Compound	Symmetry	Case	Method	Remark	Result	experiment
Be3MoN4	Pmn21	-	r²SCAN	-	ΔEf -0.9 eV per atom	-
HfNb2Cu	P4/nmm	(104) surface	r²SCAN	-	work function Φ 4.4 eV	-
epsilon-Bi2O3	-	-	DD-RSH-CAM with spin-orbit coupling	-	calculated electronic band gap 3.8 eV	Bi2O3 (P21/c): band gap = 2.8 eV (approximate)
NiWB2O7	P1	-	r2SCAN+U	the magnetic order is undecided	total magnetic moment per atom 0.2 μB per atom	-
KNbMo2Si6N12	P-62m, #189	-	r²SCAN	-	calculated electronic band gap 1.9 eV	-
SmAl2C2	P-3m1	-	r²SCAN	-	ΔEf -0.4 eV per atom	-
Y3CoO	Pnma, #62	-	r²SCAN	-	volume 20 Å^3/atom	-
WO3	P21/c, #14	-	r2SCANh	-	calculated electronic band gap 3.1 eV	WO3 (phase not stated): band gap = 2.8 eV (orthorhombic)